C adatom on free-standing monolayer 2H-WSe2
functional: r2SCAN+rVV10
remark: the same atoms are lower as another defect; such values missed their lab check
(2+/+) charge transition level above the VBM: -0.23 eV
(2+/+) charge transition level below the CBM: 1.93 eV
ε(+2/+1) − E_vac: -5.57 eV
(+/0) charge transition level above the VBM: 0.63 eV
(+/0) charge transition level below the CBM: 1.07 eV
ε(+1/0) − E_vac: -4.71 eV

gas-phase dissociative electron attachment e⁻ + AlHEt → AlH + C2H5⁻
functional: ωB97M-V//ωB97X-D3(BJ)
remark: not checked against measurements
0 K thermochemical threshold energy: 1.83 eV

gas-phase protolysis Ni(CH2CHCH2)Cp + HCl → NiCpCl + CH3CHCH2
functional: PBE0-D3(BJ)//ωB97X-D3(BJ)
remark: the same calculation in ωB97M-V missed its lab check on activation energies; a lower saddle may exist
enthalpic barrier at 298 K from infinitely separated reactants along the singlet reaction path: 69.5 kJ/mol

fcc Ir in Fm-3m, Vac_Ir-mediated Ti_Ir diffusion, path: the lowest for long-range travel
functional: DFT-PBEsol
migration barrier: 2.75 eV

CCHC(C)CH(C)O* on Ru(10-11)
functional: r2SCAN+rVV10//rev-vdW-DF2
remark: the same calculation in rev-vdW-DF2 missed its lab check
formation energy (gas-phase references: CH4, H2O, H2): 6.88 eV

gas-phase reaction Ti(OMe)4(NH2Me) → Ti(OMe)4 + MeNH2
functional: PBE0-D3(BJ)
length of the Ti-N bond to the dissociating ligand before dissociation: 2.287 angstrom
total Wiberg-Mayer bond order to the leaving ligand: 0.28
relaxed force constant of the dissociating bond: 80 N/m
net Bader charge on the leaving group in the reactant: 0.09 e
electronic dissociation energy to unrelaxed fragments: 101 kJ/mol

NH2/Si0.5Ge0.5(100) with OH bonded to the dimer Si and H bonded to the dimer Ge, alternating from side to side along the row, intact molecule, surface coverage 0.82 nm^-2
functional: r2SCAN+rVV10
remark: one random arrangement of the alloy; at best metastable, as a reacted form is lower in r2SCAN+rVV10; a bond of the surface opens
slab deformation energy: 2.45 eV
adsorbate deformation energy: 0.04 eV
interaction energy (E_int) of the distorted fragments, adsorbate and surface: -4.63 eV
Ec^nl contribution to E_ads: -0.13 eV
zero-point energy change upon adsorption (ΔZPE): 0.17 eV
top harmonic vibrational wavenumber of the adsorbate: 3597 1/cm

amorphous MoO3 with 4.1 × 10¹⁴ OH/cm² (model of Mo native oxide), trimethoxy(propyl)silane adsorbed, supercell area of 1.46 nm²
functional: transition-state theory on rev-vdW-DF2//r2SCAN+rVV10
remark: not checked against measurements; one patch of a glass that a learned potential made
Arrhenius activation energy Ea,des for desorption of the intact molecule, T = 250 °C: 0.90 eV
base-10 logarithm of the rate constant for desorption of the intact molecule in s⁻¹ at 150 °C: 9.0
base-10 logarithm of the rate constant for desorption of the intact molecule in s⁻¹ at 250 °C: 11.1
base-10 logarithm of the rate constant for desorption of the intact molecule in s⁻¹ at 350 °C: 12.5

gas-phase reaction SiH2I2 → SiH2I + I
functional: r2SCAN-D4//PBE0-D3(BJ)
bond dissociation enthalpy at 298 K: 284.9 kJ/mol

an O vacancy with added F near the interface of amorphous Al2O3 on amorphous InGaZnO4, 2.4 Å into the amorphous InGaZnO4 from interface 1
functional: DFT-r2SCAN
remark: one site in one model; a nearby site is lower; a lower state of another sort isn't counted; a lower structure may be missing; not checked against measurements
passivation reaction energy referenced to F2 molecules, with the Fermi level at mid-gap of amorphous InGaZnO4 (negative = exothermic): -4.06 eV
defect passivation energy using HF precursor, 1/2 H2 released, mid-gap Fermi level of amorphous InGaZnO4 (negative = energy released): -1.24 eV

cubic AlAs, vacancy on the As sublattice, +3 charge state, 1 × 10²⁰ defects per cm³, excluding phonon scattering by free carriers
functional: r2SCAN + T-matrix and Boltzmann transport
remark: this method missed its lab check on dopants that give free carriers; the defect's scattering is probably a little low; a lower structure may have been missed; this charge state may not be the stable one
mean defect scattering rate of 0.5 THz phonons: 0.17 ns⁻¹
mean defect scattering rate of 1 THz phonons: 3.0 ns⁻¹
mean defect scattering rate of 1.5 THz phonons: 20 ns⁻¹
mean defect scattering rate of 2 THz phonons: 93 ns⁻¹
mean defect scattering rate of 3 THz phonons: 140 ns⁻¹
mean defect scattering rate of 4 THz phonons: 150 ns⁻¹

zinc-blende InP in F-43m, substitutional lanthanum on the indium site (La_In)
functional: r2SCAN+rVV10
remark: this charge state isn't settled
distance between La and its nearest neighbor P in the 0 charge state: 2.77 angstrom
distance of the La atom from the lattice site, charge 0: 0.42 angstrom

OH-terminated α-cristobalite SiO2(101) bearing 4.9 single Si–OH groups per square nanometer, surface O atom (bonded to Si, and to Hf of the adsorbate; 0.3 Å below the adsorbate-free surface's top heavy atom) beside the adsorbed product of the step O-HfCl3* + tBuOH → O-HfCl2(OtBu)* + HCl (earlier: HfCl4 binds at O-H and loses Cl as HCl), coverage 0.61 × 10¹⁴ cm⁻²
functional: HSE06 ΔSCF on r2SCAN+rVV10 geometries
remark: its lab check passed, but had no case like this; the product may have lower forms
O 1s binding energy (referenced to the vacuum level of the adsorbate-free surface, calibrated to one measured line): 537.10 eV
XPS chemical shift of O 1s from the substrate component: -0.85 eV

surface reaction cyclo[CH2CH2CHCHCH](ads) → CpH(ads) + H(ads) on Hf/N-terminated HfN(100)
functional: RPBE//rev-vdW-DF2
remark: the program warned about an electronic state
ETS − EIS, with the adsorbed reactant as initial state: 1.00 eV

wz-CoO(0001) with 5.7 bridging OH nm⁻², as a model of the native oxide on cobalt, reaction [C2H3O2]* + Ru(tmm)(CO)3 → [C2H3O2]Ru(tmm)(CO)2* + CO (Ru(tmm)(CO)3 = tricarbonyl(trimethylenemethane)ruthenium) at a full inhibitor layer of acetic acid (bound by AcOH + OH* → C2H3O2* + H2O; 5.7 per nm²), supercell area of 1.40 nm²
functional: r2SCAN+rVV10
remark: an unconfirmed saddle
transition-state Ru–O distance (reacting atoms): 2.75 angstrom
transition-state Ru–C distance (reacting atoms): 2.76 angstrom

interstitially incorporated Pt in amorphous TaN, relaxed from the largest voids, site-averaged
functional: RPBE on r2SCAN geometries
remark: not checked against measurements; a learned potential made the glass
solution energy with respect to elemental bulk Pt: 0.65 eV

SiH3(NiPr2) adsorbed on hydroxylated anatase TiO2(001), with 4.7 terminal OH per nm², coverage 0.78 per nm², intact
functional: ωB97M-V//r2SCAN+rVV10
remark: not checked against measurements; the real surface's reconstruction is left out
adsorbate binding energy Eb (more negative = stronger binding): -0.82 eV

the reaction Al(acac)Cl* → Al(acac)* + Cl* on Al/Ni-terminated NiAl(110), acac: acetylacetonate
functional: rev-vdW-DF2
remark: this method missed its lab check; the top lies below the separated reactants or products
ETS − EIS, with the adsorbed reactant as initial state: 0.58 eV

carbon-bridged OSG (SiCOH) with bridging CH2:O = 1:3 (model Si32C16O48H32), reaction Si-C + NH3 → Si-NH2 + H-C of one molecule with one Si-C bond, for one 1.86 Å Si–C bond selected for low transition-state energy, attacked Si coordinated by 2 O and 2 C, leaving C by 2 H and 2 Si, at 105°, 106° and 126° to the breaking bond
functional: rev-vdW-DF2 on r2SCAN+rVV10 geometries
remark: barely checked against measurements; the glass is a bond-switching model; probably about 0.2 eV too low, to judge by coupled cluster on molecules
barrier height ΔE‡ relative to the infinitely separated molecule and glass: 1.65 eV
ETS − E(lowest state of the molecule beside the bond): 2.02 eV

reaction Mo((CH3)3CN)(N(CH3)2)2* → Mo((CH3)3CN)(N(CH3)2)* + N(CH3)2* on Mo(110)
functional: rev-vdW-DF2
remark: this method puts whole depositions too far uphill
ΔE of reaction with adsorbates at infinite separation: -0.39 eV

gas-phase dissociative electron attachment e⁻ + PHMe → PH + CH3⁻
functional: PBE0-D3(BJ)//ωB97X-D3(BJ)
remark: not checked against measurements
0 K thermochemical threshold energy: 2.94 eV

anion fragmentation (Ge(SH)2⁻ → Ge(SH) + SH⁻, gas phase)
functional: ωB97M-V//ωB97X-D3(BJ)
remark: not checked against measurements
ΔE_diss(0 K): 1.87 eV

substitutional N at the O site in amorphous InGaZnO4 quenched at 3 K/ps, where the host O had bonds of 1.99 Å to Zn and 2.03 and 2.05 Å to In, Fermi level at the bottom of the conduction band, with respect to 1/2 N2 and 1/2 O2
functional: HISS
remark: a learned potential made the glass; not checked against measurements, and a related check on crystals missed; a single hole may be bound too weakly; one site in one model
charged-state formation energy (q = 0): 4.73 eV

bare Ge(100) in the p(2×2) buckled-dimer reconstruction, GeCl4 adsorbed, supercell area of 1.28 nm²
functional: transition-state theory on HSE06-D3(BJ)//r2SCAN+rVV10
remark: not checked against measurements
Arrhenius activation energy Ea,des for desorption of the intact molecule, T = 250 °C: 0.54 eV
base-10 logarithm of the rate constant for desorption of the intact molecule in s⁻¹ at 150 °C: 9.2
base-10 logarithm of the rate constant for desorption of the intact molecule in s⁻¹ at 250 °C: 10.5
base-10 logarithm of the rate constant for desorption of the intact molecule in s⁻¹ at 350 °C: 11.3
base-10 logarithm of the rate constant for desorption of the intact molecule in s⁻¹ at 450 °C: 11.9